{"formula": "monoclinic HfO2", "sg": "P21/c", "case": "Ba on Hf's site next to interstitial Cu, charge -1, atom: Ba with 7 O at 2.36 to 2.62 Å and 1 Cu at 3.00 Å, part of the defect", "xc": "PBEsol ΔSCF on r2SCAN geometries", "remark": "such values missed their lab check, which had only other elements", "Ba 3d core-level shift with respect to Ba_Hf in the -2 charge state [eV]": 0.28}